{"formula": "amorphous InGaZnO4 of low density (5.24 g/cm³)", "case": "Ga atom (bonded to 4 O; 3.24 Å from the defect) at interstitial H (charge +1; as a hydroxyl; nearest metals Ga at 2.4 Å, Zn at 2.5 Å, In at 2.9 Å, Zn at 2.9 Å and Zn at 3.0 Å)", "xc": "r²SCAN", "remark": "such values missed their lab check; a learned potential made the glass; includes a lasting rearrangement of the glass", "C_Q(⁷¹Ga) [MHz]": 13.0, "quadrupolar asymmetry": 0.34}